Calculated properties

[r²SCAN+rVV10] methylated amorphous SiO2 as a model for SiOCH, with 2.8 Si–CH3 nm⁻² and 1.4 OH nm⁻², tricarbonyl(trimethylenemethane)ruthenium adsorbed on a full inhibitor layer of 1,3-dimethylimidazol-2-ylidene (bound by IMe + H* → C5H9N2*; 0.7 per nm²), 1.45 nm² supercell (remark: not checked against measurements; one patch of a glass that a learned potential made; the slab may have a lower form): adsorption energy of the intact molecule, negative when bound = -0.55 eV
[optB88-vdW//r²SCAN+rVV10] amorphous Si3N4 with 4.3 NH2 and 4.3 NH per nm², tetrakis(dimethylamido)molybdenum adsorbed on a full inhibitor layer of acetylacetone (enol) (bound by Hacac + NH2* → C5H7O2* + NH3; 3.4 per nm²), less one molecule per cell,, 1.16 nm² cell (remark: not checked against measurements; one patch of a glass that a learned potential made; the slab has a lower form): adsorption energy of the intact molecule, negative when bound = -1.26 eV